Computed values

NpAsS [#129]
functional: PBEsol
N(E) within ~0.4 eV of E$_{F}$: 1.716 states/eV per atom
spin polarisation near the Fermi level: 83.87 %
maximum atom-resolved spin moment: 3.219 μB

alpha-cristobalite GeO2 [P41212], neutral Ge vacancy, 24-atom cell, Ge-rich
functional: r2SCAN
formation enthalpy: 11.75 eV

Cd$_{4}$Zn$_{2}$Se$_{3}$STe$_{2}$ [#8]
functional: r2SCAN
electron effective mass m*: 0.09 m_e

Zn$_{2}$AlGa$_{3}$Se$_{8}$ [#166]
functional: GAM
cell volume per atom: 23.6 Å^3/atom

Ge3Si2 [Imm2]
functional: HSE06
theoretical largest E$_{g}$ near the Fermi energy: 0.909 eV
theoretical HOMO-LUMO energy gap ΔE$_{HL}$: 0.909 eV
lab value: Si0.4Ge0.6 (alloy, amorphous): optical gap 1.53 eV (film, hydrogenated (about 10 at.% H), E04 gap (absorption 10^4 cm-1), photothermal deflection spectroscopy)

Cs2RuF2I3Br [Fmm2]
functional: HSE06
magnetization M: 0.22 μB/atom

(110)-oriented NbCo$_{2}$Ga surface [#225], t$_{film}$ = 4.2 Å
functional: PBEsol
electron work function: 4.38 eV

Ti$_{3}$Sb [#223], Ga$_{\mathrm{Sb}}$ center, x_Ga = 25%
functional: WC
N(E) within ~0.4 eV of E$_{F}$: 1.500 states/eV per atom